formula & symmetry & theory & result \\
\hline
CoPtP & P4/nmm & r2SCAN & mass per unit volume 12.58 g/cm^3; E$_{compound}$ − E$_{competing}$ phases 50 meV/atom; atomisation energy per atom 5.02 eV per atom; Fermi-level density of states 0.24 per eV per atom \\
LuO$_{4}$Pa & I4$_{1}$/amd & r2SCAN & V/N 12.5 Å³/atom \\
VMn2B4 & Immm & r2SCAN & E$_{form}$ -0.63 eV per atom \\
CuSb5S8 & P-1 & a learned potential, harmonic, on a structure that the potential relaxed and DFT didn't & minimum optical mode frequency at Γ from a machine-learning force field (MLFF, imaginary modes negative) 36 cm^-1; maximum phonon frequency at Γ from a machine-learned interatomic potential (no NAC) 346 cm^-1; lowest phonon frequency at cell-doubling wavevectors from a machine-learning potential (negative if imaginary) 19 cm^-1; wavenumber of the largest imaginary mode from a machine-learned force field (written as negative, 0 if absent) 0 cm^-1; maximum phonon frequency (machine-learning potential) 350 cm^-1; average vibrational frequency calculated with a machine-learned force field 173 cm^-1 \\